{"compound": "trigonal barium cobalt fluoride BaCo2F6", "space_group": "P-31m, no. 162", "method": "HSE12", "highest spin magnetic moment among all atomic sites [μ_B]": 2.786}
{"compound": "triclinic C6H23N3NiO7Se", "space_group": "P-1, no. 2", "system": "same cell size and shape as C6H23N3NiO7S", "method": "B3LYP", "highest spin magnetic moment among all atomic sites [μ_B]": 1.669}
{"compound": "tetragonal EuCuSF", "space_group": "P4/nmm, no. 129", "method": "DFT (PBEsol)", "highest spin magnetic moment among all atomic sites [μ_B]": 6.614}
{"compound": "monoclinic MnSeO5", "space_group": "C2/c, no. 15", "method": "hybrid DFT (HSE06)", "highest spin magnetic moment among all atomic sites [μ_B]": 2.815}
{"compound": "tetragonal Rb2MoOCl5", "space_group": "I4mm, no. 107", "system": "+1% biaxial strain parallel to (110)", "method": "DFT-LDA", "highest spin magnetic moment among all atomic sites [μ_B]": 0.763}
{"compound": "tetragonal silver cobalt iodide Ag2CoI4", "space_group": "P-42m, no. 111", "system": "UUD spin structure", "method": "DFT-LDA", "highest spin magnetic moment among all atomic sites [μ_B]": 2.222, "total energy relative to the calculation initialised with parallel magnetic moments [meV per Co atom]": -8.173}
{"compound": "monoclinic hafnium zirconium vanadium sulfide HfZrVS6", "space_group": "Cm, no. 8", "system": "magnetic ordering: ferromagnetic", "method": "HSE06+D3(BJ)", "highest spin magnetic moment among all atomic sites [μ_B]": 1.111}
{"compound": "monoclinic titanium niobium molybdenum selenide Ti2NbMoSe8", "space_group": "Cm, no. 8", "method": "hybrid DFT (HSE06)", "highest spin magnetic moment among all atomic sites [μ_B]": 0.505}
{"compound": "cubic barium iridium nickel oxide Ba2IrNiO6", "space_group": "Fm-3m, no. 225", "method": "vdW-DF", "highest spin magnetic moment among all atomic sites [μ_B]": 1.662}
{"compound": "rhombohedral barium nickel oxide Ba6Ni5O15", "space_group": "R32, no. 155", "system": "-1% biaxial strain parallel to (10-10)", "method": "AK13", "highest spin magnetic moment among all atomic sites [μ_B]": 1.607}
{"compound": "BaVI4", "space_group": "P2/m", "system": "spins parallel", "method": "LDA+U", "highest spin magnetic moment among all atomic sites [μ_B]": 2.779}
{"compound": "monoclinic iron tin fluoride Fe7Sn7F34", "space_group": "C2/m, no. 12", "system": "same cell size and shape as Fe7Pb7F34", "method": "r²SCAN+rVV10", "highest spin magnetic moment among all atomic sites [μ_B]": 4.095}